1. monoclinic HfO$_2$, Ru substituting for Hf, charge +2, spin 1, about C1 symmetry, nucleus: O with 1 Ru at 2.02 Å and 3 Hf at 2.19 to 2.31 Å, 2.02 Å from the atom with the most spin: HSE06 ¹⁷O HFC principal value A$_{ii}$ (lowest in magnitude) -3.43 MHz, intermediate-magnitude principal value of the ¹⁷O hyperfine tensor 6.03 MHz, ¹⁷O A-tensor eigenvalue of largest magnitude -11.4 MHz, A$_{iso}$^core(¹⁷O) 2.54 MHz
2. alpha-quartz SiO$_2$, As substituting for Si next to As substituting for Si, charge +1, spin 1/2, about C1 symmetry, nucleus: O with 1 Si at 1.64 Å and 1 As at 1.71 Å, 1.71 Å from the atom with the most spin: HSE06 (remark: this charge is never the stable one) ¹⁷O HFC principal value A$_{ii}$ (lowest in magnitude) -28.9 MHz, intermediate-magnitude principal value of the ¹⁷O hyperfine tensor -29.2 MHz, ¹⁷O A-tensor eigenvalue of largest magnitude -49.9 MHz, A$_{iso}$^core(¹⁷O) 4.13 MHz
3. α-Al2O3 [R-3c], Si on Al's site next to a vacancy of Al, charge 0, spin 1, about C1 symmetry, nucleus: O with 4 Al at 1.85 to 2.08 Å, 2.3 Å from the atom with the most spin, mean of 2 alike: HSE06 ¹⁷O HFC principal value A$_{ii}$ (lowest in magnitude) -4.43 MHz, intermediate-magnitude principal value of the ¹⁷O hyperfine tensor -4.53 MHz, ¹⁷O A-tensor eigenvalue of largest magnitude -39.1 MHz, A$_{iso}$^core(¹⁷O) 9.42 MHz
4. indium gallium zinc oxide InGaZnO$_4$ [P2/m, monoclinic], Zn antisite on the Ga site, Ga and Zn ordered in rows, charge 0, spin 1/2, about Cs symmetry, nucleus: O with 1 Zn at 2.00 Å and 3 In at 2.16 to 2.17 Å, 2.89 Å from the atom with the most spin, mean of 2 alike: HSE06 ¹⁷O HFC principal value A$_{ii}$ (lowest in magnitude) 1.90 MHz, intermediate-magnitude principal value of the ¹⁷O hyperfine tensor 2.07 MHz, ¹⁷O A-tensor eigenvalue of largest magnitude -12.7 MHz, A$_{iso}$^core(¹⁷O) 3.96 MHz